1. unsupported (001) nanosheet comprising 8 cationic layers of orthorhombic Pca21-Hf₀.₅Zr₀.₅O₂, polarization along c, alternating Hf and Zr planes, 1 F⁻ adsorbed on the positive surface and as many O replaced by F on the negative surface per 26 Å² cell: PBEsol on r2SCAN+rVV10 geometries (remark: not checked against measurements; rough, as the bare film leaves this phase) energy change relative to the clean slab per surface charge pair added, with HF uptake and H₂O release (negative if favourable) -1.977 eV
2. unsupported (001) nanosheet comprising 6 cationic layers of orthorhombic Pca21-ZrO₂, polar c axis, 2 H₂O adsorbed on each surface per 27 Å² cell, surfaces labeled by the as-cut polarization: r2SCAN+rVV10 (remark: this method missed its lab check; the film left that phase as it relaxed, and what it became depends on the search; rough, as the bare film leaves this phase) adsorption energy per H₂O relative to the bare film (negative if favorable) -1.685 eV
3. freestanding HfO₂ membrane with (110) faces and 8 cation layers, derived from the cubic Fm-3m polymorph, H₂O coverage of 3 per 36 Å² on each side: one-shot HSE06 on r2SCAN+rVV10 orbitals and geometries (remark: the same calculation in r2SCAN+rVV10 missed its lab check; the film left that phase as it relaxed, and what it became depends on the search; rough, as the bare film leaves this phase) adsorption energy per H₂O relative to the bare film (negative if favorable) -1.468 eV